First-principles data

formula, symmetry, functional, result, measured
K₄(CO₃)₂·3H₂O, "C2/c, no. 15", r2SCANh, calculated direct gap Eg^dir 5.84 eV; theoretical density 2.23 g/cm³; decomposition energy (negative if stable) -16 meV per atom, density = 2.13 g/cm³ (monoclinic)
PbCN2, Pnma, HSE06, calculated direct gap Eg^dir 2.87 eV; calculated band-gap energy (incl. SOC) 2.37 eV, -
TeO3, R-3c, HSE06, calculated direct gap Eg^dir 3.02 eV; theoretical density 6.32 g/cm³; decomposition energy (negative if stable) -15 meV per atom, density = 5.08 g/cm³ (288 to 298 K)
CsAgCO₃, "Ibca, no. 73", HSE06, calculated direct gap Eg^dir 4.03 eV; calculated band-gap energy (incl. SOC) 4.02 eV, -
Zr₃O₃N₂, "Cmcm, no. 63", HSE06, calculated direct gap Eg^dir 4.21 eV, -
Cu₂ZnSiSeS₃, "Pc, no. 7", HSE06, calculated direct gap Eg^dir 2.74 eV; calculated band-gap energy (incl. SOC) 2.73 eV, -
SrCa₃O₄, "C2/m, no. 12", HSE06, calculated direct gap Eg^dir 5.42 eV, -
CaLaAlO4, I4mm, HSE06, calculated direct gap Eg^dir 4.93 eV; calculated band-gap energy (incl. SOC) 4.48 eV, -
Rb₂US₄, "I4/mmm, no. 139", HSE06, calculated direct gap Eg^dir 1.38 eV, -
LaBiO₃, "R3c, no. 161", HSE06, calculated direct gap Eg^dir 4.50 eV, -
bismuth sulfide, "Pnma, no. 62", HSE06+D3, calculated direct gap Eg^dir 1.92 eV; calculated band-gap energy (incl. SOC) 1.38 eV; theoretical density 7.23 g/cm³; decomposition energy (negative if stable) -90 meV per atom, "band gap = 1.3 eV (orthorhombic), density = 7 g/cm³; Bi2S3 (Pnma): smallest direct gap = 1.7 eV (electrodeposited film)"
NH₄PbCl₃, "Pnma, no. 62", HSE06, calculated direct gap Eg^dir 4.38 eV, -